First-principles data

low-density amorphous InGaZnO<sub>4</sub> (mass density 4.75 g/cm³) containing an H_i defect (N = 3 sites, environment 1 Ga + 1 Zn, mean) was studied in HSE (remark: a learned potential made the glass; not checked against measurements; in r2SCAN it would probably ionise first at some sites), where its lowest elementary-step migration energy of metal-bound H to another metal, charge -1 equals 0.70 eV.